First-principles data

According to PBE0-D3(BJ) on r²SCAN+rVV10 geometries, one H2O molecule in Al2O3 (amorphous) (site of lowest insertion energy in one supercell, nearest atom of the unperturbed glass 1.59 Å from its center, tightest contact H–O 1.64 Å) (remark: not checked against measurements; a learned potential made the glass; bonds of the glass change; for the intact gas, which may also react with the glass) has an E(host + dissolved gas) − E(host) − E(free gas) of -1.18 eV.
According to ωB97M-V//r²SCAN+rVV10, dicarbonyl(cyclopentadienyl)(ethyl)ruthenium adsorbed on methylated amorphous SiO2 with 2.8 × 10¹⁴ Si-CH3/cm² and 1.4 × 10¹⁴ OH/cm² (SiOCH model) (supercell area of 1.45 nm²) (remark: not checked against measurements; one patch of a glass that a learned potential made; the slab may have a lower form) has a molecular adsorption energy (negative if bound) of -0.78 eV.
According to rev-vdW-DF2, the reaction CHNH2* → CHNH* + H* on Si-terminated ZrSi2(021) (axes c < a < b) has a dTS(N-H), breaking bond of 1.49 Å, an abs(ν_imag) at the TS, rigid slab of 1292 cm^-1, a q_Bader(ads) at the TS of -1.20 e and a ZPE correction to Ea,fwd of -0.21 eV.
At the RPBE ΔSCF on r²SCAN+rVV10 geometries level, a surface Mo atom (bonded to 10 Mo, and to Cl of the adsorbate; 0.1 Å above the adsorbate-free surface's top heavy atom; one of 7 alike) beside the adsorbed product of the step MoCl4* → MoCl3* + Cl* (earlier: MoCl5 dissociates at its bond to Cl) on Mo(110) (clean surface) (areal coverage of 0.89 per square nanometer) (remark: its lab check passed, but had no case like this; the product may have lower forms) shows an EB(Mo 3d5/2) (EF = 0, calibrated to one experimental line) of 227.73 eV and a ΔBE(Mo 3d5/2) vs. the substrate peak of -0.16 eV.
At the RPBE//r²SCAN+rVV10 level, the reaction Rh* + HCOOH(g) → Rh(HCOO)* + 0.5 H2(g) at the added Rh atom (originally bonded to 3 Rh) on adatom-bearing Rh(111) (cell area 1.55 nm²) (remark: not checked against measurements; its electronic state is in doubt; r2SCAN+rVV10's magnetism here may be an artefact) shows a ΔE_rxn for the ligand-uptake step of -0.55 eV.
According to r2SCAN meta-GGA, an O atom (neighbours Zn at 1.89 Å (which has 3 O), Ga at 1.92 Å (4 O), Zn at 2.07 Å (4 O); 2.4 Å from the defect) at an O vacancy (charge +1; the missing O was bonded to 1 Ga and 2 Zn; nearest metals Zn at 1.7 Å, Ga at 1.9 Å, Zn at 2.1 Å, Ga at 3.1 Å and Ga at 3.4 Å) in amorphous gallium zinc oxide with an atomic Ga:Zn ratio of 1:1 (remark: a learned potential made the glass; this form is never the stable one in HSE06) has a Ns↑ − Ns↓ in the atom's PAW sphere of 0.005 electrons and a np↑ − np↓ within the atomic PAW sphere of 0.038 electrons.
At the HSE06 (partly with r²SCAN force constants) + T-matrix and Boltzmann transport level, a P-on-Si substitution in 3C-carborundum (+1 charge state, 1 × 10²⁰ defects per cm³, excluding phonon scattering by free carriers) (remark: the same calculation in r2SCAN missed its lab check on dopants that give free carriers; the defect's scattering is probably a little low) shows a lattice thermal conductivity κL at 300 K for a boundary mean free path of 20 nm of 38.4 W/m-K, a lattice thermal conductivity κL at 300 K for a boundary mean free path of 100 nm of 116 W/m-K and a lattice thermal conductivity κL at 300 K for a boundary mean free path of 1000 nm of 284 W/m-K.
According to HSE06 ΔSCF on r²SCAN geometries, an In atom (with a share of the trapped electrons; neighbours O at 2.08, 2.15, 2.16, 2.23 and 2.30 Å; nearest metal In at 2.72 Å; 5.31 Å from the defect) at interstitial H (charge -1; as a hydroxyl; nearest metals Ga at 2.4 Å, In at 2.5 Å, In at 2.8 Å, Ga at 2.9 Å and Ga at 3.0 Å) in amorphous In-Ga oxide (In:Ga = 1:2) (remark: not checked against measurements; a learned potential made the glass; it may ionize in a larger cell; metals trap two of the electrons, and in HSE06 such forms are almost never as stable as charge +1; without the cell's charged background, about 0.2 eV higher per unit of positive charge) has an In 3d XPS binding energy shift vs. the mean over In atoms in the defect-free film of -1.04 eV.
According to r2SCAN meta-GGA, Cu on Ga's site at the As core of the 30° Shockley partial in GaAs (space group F-43m) (Burgers vector 1/6⟨112⟩, line along ⟨110⟩, glide plane (111), core structure: glide set, with its core atoms paired along the line, one defect per 16.0 Å of line) (remark: not checked against measurements) has a charge transition level ε(+1/0) in the bulk, relative to the VBM of 0.01 eV, a charge transition level ε(0/-1) in the bulk, relative to the VBM of 0.12 eV and a charge transition level ε(-1/-2) in the bulk, relative to the VBM of 0.40 eV.
At the r²SCAN ΔSCF on r²SCAN+rVV10 geometries level, a Hf atom (bonded to 4 I, and to O of the surface) of intact adsorbed HfI4 on HfO2(-111) (monoclinic, hydroxylated, 2.3 terminal OH nm⁻² + 2.3 bridging OH nm⁻²) (areal coverage of 0.76 per square nanometer) (remark: its lab check passed, but had no case like this; at best metastable, as a reacted form is lower; a bond of the surface opens; less sure for a transition metal in a compound) shows a ΔBE(Hf 4f7/2) vs. the substrate peak of 0.78 eV, a Hf 4f7/2 initial-state shift vs. the substrate line of 1.22 eV and a core-hole screening contribution to the Hf 4f7/2 BE shift relative to the substrate signal of -0.44 eV.
At the rev-vdW-DF2 level, orthorhombic titanium(IV) fluoride (TiF4) (space group No. 62) (remark: has imaginary modes; on a k-mesh that can miss the band edges) shows a computed VBM–CBM gap of 4.29 eV.
At the rev-vdW-DF2 level, N–O bond scission of NO* to N* + O* over the Al/Ir termination of IrAl(110) (remark: this method missed its lab check) shows an energy barrier for the surface reaction from the adsorbed initial state of 0.47 eV.
At the PBEsol (partly with r²SCAN force constants) + T-matrix and Boltzmann transport level, interstitial Si in ZB indium monoarsenide (+2 charge state, 1 × 10²⁰ defects per cm³, excluding phonon scattering by free carriers) (remark: the same calculation in r2SCAN missed its lab check on dopants that give free carriers; the defect's scattering is probably a little low; the host's gap nearly or wholly closes in this functional) shows a mean inverse phonon lifetime at 0.5 THz from defect-induced force-constant changes alone of 0.028 ns⁻¹, a mean inverse phonon lifetime at 1 THz from defect-induced force-constant changes alone of 3.6 ns⁻¹, a mean inverse phonon lifetime at 1.5 THz from defect-induced force-constant changes alone of 65 ns⁻¹ and a mean inverse phonon lifetime at 2 THz from defect-induced force-constant changes alone of 77 ns⁻¹.
According to r2SCAN meta-GGA, an O atom (bonded to 1 In, 1 Ga and 1 Zn; 3.11 Å from the defect) at an O vacancy holding two H (charge 0; as two H on metals; the missing O was bonded to 2 In, 1 Ga and 1 Zn; nearest metals Zn at 1.9 Å, In at 2.2 Å, Ga at 2.3 Å, In at 2.6 Å and Zn at 3.1 Å) in amorphous In-Ga-Zn-O (In:Ga:Zn = 2:1:2) (remark: such values missed their lab check; a learned potential made the glass; includes a lasting rearrangement of the glass) has a ¹⁷O quadrupole coupling constant (C_Q) of 4.47 MHz and an EFG asymmetry parameter η of 0.79.
At the transition-state theory on optB88-vdW//r²SCAN+rVV10 level, the reaction [C4H10O3P]* + Ru(tmm)(CO)3 → [C4H10O3P]Ru(tmm)(CO)2* + CO (Ru(tmm)(CO)3 = tricarbonyl(trimethylenemethane)ruthenium) at a full inhibitor layer of butylphosphonic acid (bound by BuPO3H2 → PC4H10O3* + ½ H2; 5.6 per nm²) on bare TiN(100) (1.78 nm² cell, gas at 10 Pa) (remark: not checked against measurements; from a constrained structure, not a true saddle; with estimated vibrations) shows a log10 of the reaction probability at 250 °C of -91.8.
At the r²SCAN+rVV10 level, the reaction Si-O + HF → Si-F + H-O of one molecule with one Si-O bond in amorphous SiOₓ with x = 1.5 (modelled as Si44O66) (at one 1.66 Å bond picked for a low transition state, with the attacked Si bonded to 3 O and 1 Si, and the leaving O to 2 Si at an angle of 121° to the bond) (remark: the glass is a bond-switching model) shows a computed E_LUMO − E_HOMO at Γ for the starting cell without the molecule of 3.04 eV, a computed Γ–Γ gap of the periodic cell at the reactant-complex geometry of 3.04 eV and a computed product-state energy gap of the cell at the Gamma point of 2.97 eV.